Simulation summary

With DFT-PBEsol, we obtain for the (110) surface of MgZrPdAg [F-43m] (13.9 Å film) a workfunction of 3.93 eV.

With hybrid DFT (HSE06), we obtain for a (110)-oriented CrMnAl2 surface [P4mm, tetragonal] (6.1 Å thick film) a workfunction of 4.51 eV.

Calculations on a (110)-oriented Sc2MoMn surface [P4mm, tetragonal] (6.4 Å thick film) with DFT (r2SCAN) yield a workfunction of 3.56 eV.

With DFT (LDA), we obtain for a sheet of TiTe [P4/nmm] (1 layer) a workfunction of 3.99 eV.